Simulation summary

Pb$_2$MnNSb (P4/mmm) by PBEsol+DMFT (remark: not the ground state) → largest lasting moment of a d shell in the paramagnet 4.123 μB, largest instantaneous moment of a d shell 4.215 μB
Ni$_6$AlS$_2$ (I4mm) by PBEsol+DMFT → largest lasting moment of a d shell in the paramagnet 0.288 μB, largest instantaneous moment of a d shell 1.034 μB, mass enhancement of the quasiparticles 1.628
Nb2AgCo3 (R-3m) by PBEsol+DMFT → largest lasting moment of a d shell in the paramagnet 0.420 μB, largest instantaneous moment of a d shell 1.784 μB, mass enhancement of the quasiparticles 1.476
IrNi$_4$ (I4/mmm) by PBEsol+DMFT → largest lasting moment of a d shell in the paramagnet 0.330 μB, largest instantaneous moment of a d shell 1.054 μB, mass enhancement of the quasiparticles 1.968
Ba$_3$Mn$_2$FeO$_9$ (P3m1), (0001)-plane biaxial strain: +1.5% by PBEsol+DMFT → largest lasting moment of a d shell in the paramagnet 3.869 μB, largest instantaneous moment of a d shell 4.012 μB
Mn3Sn2Se2 (R-3m) by PBEsol+DMFT → largest lasting moment of a d shell in the paramagnet 2.422 μB, largest instantaneous moment of a d shell 2.903 μB
HfRh$_4$In$_2$Si (P4/mmm) by PBEsol+DMFT → largest lasting moment of a d shell in the paramagnet 0.046 μB, largest instantaneous moment of a d shell 1.179 μB, mass enhancement of the quasiparticles 1.073
infinite-layer CaCoO$_2$ (P4/mmm), under 4 GPa by PBEsol+DMFT → largest lasting moment of a d shell in the paramagnet 2.795 μB, largest instantaneous moment of a d shell 2.847 μB
Cu3AgO4 (Cmmm) by PBEsol+DMFT → largest lasting moment of a d shell in the paramagnet 0.847 μB, largest instantaneous moment of a d shell 0.954 μB
cubic perovskite SrNbO$_3$ (Pm-3m), (111)-plane biaxial strain: +1.6% by PBEsol+DMFT → largest lasting moment of a d shell in the paramagnet 0.189 μB, largest instantaneous moment of a d shell 1.494 μB, mass enhancement of the quasiparticles 1.220
Mn2MoN (R3m) by PBEsol+DMFT → largest lasting moment of a d shell in the paramagnet 1.250 μB, largest instantaneous moment of a d shell 2.370 μB, mass enhancement of the quasiparticles 2.120
Ta$_4$RhFe$_3$ (P4/mmm) by PBEsol+DMFT → largest lasting moment of a d shell in the paramagnet 1.024 μB, largest instantaneous moment of a d shell 1.924 μB, mass enhancement of the quasiparticles 2.260
LaNiSb (P6$_3$/mmc), (10-10)-plane biaxial strain: +3.6% by PBEsol+DMFT → largest lasting moment of a d shell in the paramagnet 0.062 μB, largest instantaneous moment of a d shell 0.967 μB, mass enhancement of the quasiparticles 1.156
Fe$_4$Ir$_2$GaSn (P-4m2) by PBEsol+DMFT → largest lasting moment of a d shell in the paramagnet 2.648 μB, largest instantaneous moment of a d shell 2.826 μB
Mn2SiGe (P21), -1.6% biaxial strain in the (001) plane by PBEsol+DMFT → largest lasting moment of a d shell in the paramagnet 0.768 μB, largest instantaneous moment of a d shell 2.020 μB, mass enhancement of the quasiparticles 1.916
SrMnInP (P4/nmm) by PBEsol+DMFT → largest lasting moment of a d shell in the paramagnet 3.685 μB, largest instantaneous moment of a d shell 3.814 μB
A15 Nb$_3$Sn, (110) in-plane biaxial strain of -3%, no out-of-plane cell relaxation by PBEsol+DMFT → largest lasting moment of a d shell in the paramagnet 0.157 μB, largest instantaneous moment of a d shell 1.736 μB, mass enhancement of the quasiparticles 1.119
C15 NbCo$_2$ (Fd-3m) by PBEsol+DMFT → largest lasting moment of a d shell in the paramagnet 0.269 μB, largest instantaneous moment of a d shell 1.755 μB, mass enhancement of the quasiparticles 1.404
L12 Fe$_3$Ga, -1% axial strain in the [110] direction by PBEsol+DMFT → largest lasting moment of a d shell in the paramagnet 1.804 μB, largest instantaneous moment of a d shell 2.335 μB
epsilon-NbN (P63/mmc), at 1.5 GPa by PBEsol+DMFT → largest lasting moment of a d shell in the paramagnet 0.122 μB, largest instantaneous moment of a d shell 1.593 μB, mass enhancement of the quasiparticles 1.125
TaMoCo$_3$Al$_3$ (Pmm2) by PBEsol+DMFT → largest lasting moment of a d shell in the paramagnet 1.077 μB, largest instantaneous moment of a d shell 1.784 μB, mass enhancement of the quasiparticles 2.121
CsCl-type RhAl, (001)-plane biaxial strain: -1.5% by PBEsol+DMFT → largest lasting moment of a d shell in the paramagnet 0.051 μB, largest instantaneous moment of a d shell 1.117 μB, mass enhancement of the quasiparticles 1.080
Fe$_2$Pd$_2$Ni$_3$ (C2/m), (001)-plane biaxial strain: +0.8% by PBEsol+DMFT → largest lasting moment of a d shell in the paramagnet 2.608 μB, largest instantaneous moment of a d shell 2.808 μB
VSe (P6$_3$/mmc), (10-10) in-plane biaxial strain of +2.4%, no out-of-plane cell relaxation by PBEsol+DMFT (remark: not the ground state) → largest lasting moment of a d shell in the paramagnet 2.981 μB, largest instantaneous moment of a d shell 3.119 μB